Simulation summary

Formula; Symmetry; Case; Method; Energy in LDA above the mixture of its competing phases [meV per atom]
LiLu5Ti2O12; P21/c; compare: mixture; LDA against the same mixture; 31
LaYO₃ (lanthanum yttrium oxide); R3c, No. 161; compare: mixture; LDA against the same mixture; 39
LaIrAs; I4₁md, No. 109; compare: mixture; LDA against the same mixture; 10
TaReGe; Ima2; compare: mixture; LDA against the same mixture; 40
HoNiSb2; P4/nmm; compare: mixture; LDA against the same mixture; 8